Compound	Case	Method	Remark	Result
C at the coincidence interface of Cu(111) with Ti(0001)	most stable site, one solute atom per 0.66 nm², matched at 4:3 surface cells, rotated by 30°, Ti strained by -0.6% and -0.6%	r2SCAN	an idealized interface, with no sites tried inside the Ti; a lower, rearranged form isn't counted	shortest C-Cu distance from the solute 2.03 Å; shortest C-Ti distance from the solute 2.03 Å; Voronoi volume of the C solute 8.8 Å³
the gas-phase dissociative ionization e⁻ + Mo(NtBu)2(NH2) → Mo(NtBu)(NH2)⁺ + NtBu + 2 e⁻	-	PBE0-D3(BJ)//ωB97X-D3(BJ)	not checked against measurements	thermochemical threshold energy at 0 K 11.10 eV